DFT results

According to HSE06, Cs4K2Rb2S3Se (space group Fmm2) has a density of 3.109 g/cm³, a mean distance to the nearest neighbour of 3.437 Å, a lattice constant a of 11.29 Å, a lattice constant b of 11.32 Å, a lattice constant c of 15.98 Å and a mean distance from S to its 8 nearest neighbours of 3.445 Å. At the r2SCAN level, FNa3Te (space group Pm-3m) (-2.4% biaxial strain in the (001) plane) shows a volume of 19.6 Å³/atom.